{"compound": "La4CuZn", "space_group": "P4/mmm", "method": "DFT-r2SCAN", "rigidity modulus [GPa]": 21.5, "Young's modulus E [GPa]": 53.9, "transverse contraction ratio": 0.25, "calculated density [g/cm³]": 6.41, "modulus of hydrostatic compression [GPa]": 36.0, "universal anisotropy": 0.27}
{"compound": "monoclinic Y2Pd3Au2", "space_group": "C2/m, No. 12", "method": "DFT-r2SCAN", "rigidity modulus [GPa]": 39.9, "Young's modulus E [GPa]": 107, "transverse contraction ratio": 0.35, "calculated density [g/cm³]": 11.3, "modulus of hydrostatic compression [GPa]": 114, "universal anisotropy": 1.2}
{"compound": "Fe4As5O13", "space_group": "P-1", "method": "r²SCAN+U", "rigidity modulus [GPa]": 30.2, "Young's modulus E [GPa]": 75.3, "transverse contraction ratio": 0.25, "calculated density [g/cm³]": 4.44, "modulus of hydrostatic compression [GPa]": 47.3, "universal anisotropy": 0.98, "expt.": "density = 4.3 g/cm³ (schneiderhöhnite)"}
{"compound": "monoclinic selenium monosulfide", "space_group": "C2, No. 5", "method": "r²SCAN+rVV10", "rigidity modulus [GPa]": 6.9, "Young's modulus E [GPa]": 17.4, "transverse contraction ratio": 0.27, "calculated density [g/cm³]": 3.40, "modulus of hydrostatic compression [GPa]": 12.7, "universal anisotropy": 3.5, "expt.": "SeS (phase not stated): density = 3.2 g/cm³"}
{"compound": "orthorhombic ScZr2Ir2", "space_group": "Cmcm, No. 63", "method": "DFT-r2SCAN", "rigidity modulus [GPa]": 65.0, "Young's modulus E [GPa]": 171, "transverse contraction ratio": 0.32, "calculated density [g/cm³]": 11.1, "modulus of hydrostatic compression [GPa]": 157, "universal anisotropy": 0.07}
{"compound": "trigonal TbAl3Cl12", "space_group": "P3112, No. 151", "method": "r²SCAN+rVV10", "rigidity modulus [GPa]": 3.0, "Young's modulus E [GPa]": 8.1, "transverse contraction ratio": 0.34, "calculated density [g/cm³]": 2.33, "modulus of hydrostatic compression [GPa]": 8.4, "universal anisotropy": 0.65}
{"compound": "Ta3CSe3", "space_group": "R-3", "method": "r²SCAN+rVV10", "rigidity modulus [GPa]": 33.4, "Young's modulus E [GPa]": 85.4, "transverse contraction ratio": 0.28, "calculated density [g/cm³]": 10.2, "modulus of hydrostatic compression [GPa]": 54.0, "universal anisotropy": 4.0}
{"compound": "tetragonal YAgOTe", "space_group": "P4/nmm, No. 129", "method": "DFT-r2SCAN", "rigidity modulus [GPa]": 37.5, "Young's modulus E [GPa]": 96.7, "transverse contraction ratio": 0.29, "calculated density [g/cm³]": 6.92, "modulus of hydrostatic compression [GPa]": 76.0, "universal anisotropy": 0.39}